Simulation summary

interstitial C defect in the near-interface region of an Al2O3/4H-SiC(0001) stack, 1.7 Å into the 4H-SiC from interface 2, the C face, (000-1), of 4H-SiC against Al2O3, bonded to 2 C at charge +2, bonded to 2 C + 1 Si at charge -2 by HSE06 hybrid DFT (remark: one site in one model; includes a wider rearrangement of the stack; the defect moves or rebonds away from this site; not converged with the cell's size; this method missed its lab check) → E_opt(-1 → -2) above E_V of 4H-SiC 3.34 eV, reorganisation energy released in charge state -2 after vertical charge transition from -1 0.67 eV, E_opt(-2 → -1) above E_V of 4H-SiC 1.48 eV, reorganisation energy released in charge state -1 after vertical charge transition from -2 1.19 eV, ΔQ = (Σ m_i ΔR_i²)^½ between charge states -1 and -2 2.4 amu^½ Å